Computed values

[HSE06] chlorine-on-oxygen substitutional defect in InGaZnO4 (amorphous, 3 K/ps cooling), O position, pre-defect bond distances (Å): 1.85 (Ga), 1.96 (Zn), 2.16 (In), 2.38 (In) (remark: a learned potential made the glass; not checked against measurements; one site in one model): reaction energy of filling the O vacancy (negative if favourable) (from ½Cl2, charge 0 when empty and +1 when filled, Fermi level at the conduction band minimum) = -0.58 eV, reaction energy of filling the O vacancy (negative if favourable) (from ½Cl2, charge +2 when empty and +1 when filled, Fermi level at the conduction band minimum) = -2.22 eV